Simulation summary

HSE predicts that tetragonal CdHgTe₂ (No. 115) (remark: doubtful: it includes the strain energy of another functional's geometry) has an energy of mixing from CdTe and HgTe in the F-43m structure of 5.960 meV/atom. PBEsol+D3(BJ) predicts that cubic Cd₃HgTe₄ (No. 215) has an energy of mixing from CdTe and HgTe in the F-43m structure of 2.718 meV/atom. r²SCAN gives CdHg3Te4 (P-43m) an energy of mixing from CdTe and HgTe in the F-43m structure of 4.176 meV/atom.